At the PBEsol level, TaNbSb2O10 [Pm, #6] (biaxially strained by +2.4% in the (001) plane) shows a computed band gap of 0.42 eV.